Calculated properties

formula; symmetry; case; functional; remark; result
Ga3AgAsPSe2; P1, no. 1; -; r2SCAN; -; "directional harmonic mean hole mass ⟨1/mh*⟩⁻¹ 0.226 mₑ; ΔE relative to the Pmm2 configuration -1.195 meV per atom"
FeTi2Ga2; P4/mbm; +1.5% biaxial strain in the (001) plane; r2SCAN; doubtful; V/N 15 Å^3/atom
Ag3CoC6N6; P-31m, no. 162; -; HSE06; doubtful: it includes the strain energy of another functional's geometry; formation energy 0.3 eV atom⁻¹
TiPo; P63/mmc, no. 194; -; rev-vdW-DF2; doubtful: the average over energy may be far from the value at the Fermi level itself, and can even change the other way; density of states within about 0.2 eV of the Fermi energy 1.033 states/eV per atom
UO2Br; Cmcm, no. 63; +2.4% uniaxial strain along [100]; B3PW91; doubtful; computed Eg 2.5 eV
ordered In0.25Ga0.75BSe2; P3m1, no. 156; -; HSE06+D3; -; V/N 21 Å^3/atom
BiSr2SbO6; C2/m, no. 12; -; SevenNet-l3i5 (machine-learned potential); -; V/N 15 Å^3/atom
GaBa2Te4; P21/m, no. 11; -; PBEsol; -; formation energy -1.1 eV atom⁻¹
NbSn2Se2S4; C2/m; +1.5% biaxial strain in the (001) plane, other dimensions held; r²SCAN+D3(BJ)-ATM; -; "density of states within about 0.2 eV of the Fermi energy 0.245 states/eV per atom; strain energy Es 3.168 meV per atom; mean in-plane stress σ∥ (positive = tensile) 1.349 GPa"
Sc4Bi3Se; Pm-3m; Immm order with 50% unlike pairs; SevenNet-0 (machine-learned potential); -; V/N 26 Å^3/atom
Ca7As3O2; I4/mmm, no. 139; -; PBEsol; without LO-TO splitting; highest optical phonon frequency at Γ 397 1/cm
Y7Ir2Te2; Imm2; -; MGGAC; -; density of states within about 0.4 eV of the Fermi energy 0.677 states/eV per atom